DFT results

Formula; Symmetry; Functional; Result
Ba2EuO6Re; I4/m, No. 87; r2SCAN; "field gradient Vzz (Ba) -4.58 ×10²¹ V/m²; field gradient's asymmetry (Ba) 0.01; quadrupole coupling size (Ba) 26.2 MHz; highest NQR line (Ba) 13.1 MHz; field gradient Vzz (Re) -1.24 ×10²¹ V/m²; field gradient's asymmetry (Re) 0.09"
Al4Ir3La2Pd; P-4m2, No. 115; r2SCAN; "states at the Fermi level per eV per atom of its element (La 5d) 0.81; states at the Fermi level per eV per atom of its element (La 4f) 0.096; states at the Fermi level per eV per atom of its element (Ir 5d) 0.44; states at the Fermi level per eV per atom of its element (Pd 4d) 0.17; states at the Fermi level per eV per atom of its element (Al 3p) 0.50"